Within ωB97X-D3(BJ), the gas-phase ligand-exchange reaction NbH2F3 + SiH4 → NbH3F2 + SiH3F is found to have a Nb–F bond distance (reacting bond, first reactant) of 1.86 Å, a Nb-F Mayer BO (reacting bond, reactant 1) of 0.97, a Hirshfeld partial charge on the Nb atom of the first reactant of 0.95 e, a separation between the Si and H atoms of the second reactant's reacting bond of 1.48 Å, a Mayer bond order (MBO) of the reactive Si–H bond in the second reactant of 0.96 and a Hirshfeld charge on Si in the second reactant of 0.29 e.